Computed values

Task: estimate the r2SCAN result for CuMg2Ba2P3 in P6_3/mmc, No. 194 (remark: without LO-TO splitting).
Answer: highest Γ-point phonon frequency 369 cm^-1